Mn adatom on Zn(0001) / r2SCAN+rVV10 (remark: this method missed its lab check on barriers; functionals disagree on its spin) / Ed (hopping, easiest direction): 0.014 eV
single Ag atom adsorbed on the bare (-111) surface of monoclinic HfO2 / rev-vdW-DF2 (remark: the same calculation in r2SCAN+rVV10 missed its lab check on barriers) / Ed (hopping, easiest direction): 0.255 eV / surface migration energy by the hopping mechanism, second easiest direction: 0.269 eV